BaSrMgP2 [Cmc21] | r2SCAN+rVV10 and r2SCAN (remark: signs depend on the cell's orientation) | e15: -0.07 C m⁻² | e24: -0.46 C m⁻² | e31: 0.01 C m⁻² | e32: -0.23 C m⁻² | e33: 0.17 C m⁻²